Ir(cyclo[CH$_{2}$CH$_{2}$CHCHCH$_{2}$CHCHCH])(EtCp) on the Ir(100) surface
functional: rev-vdW-DF2
remark: an adsorbate's ring lies on the surface, and has nearly left its metal
shortest bond from adsorbate Ir to surface Ir: 2.57 Å
shortest bond from adsorbate C to surface Ir: 2.12 Å
longest C-C bond length within the adsorbate: 1.54 Å
longest Ir-C bond length within the adsorbate: 2.20 Å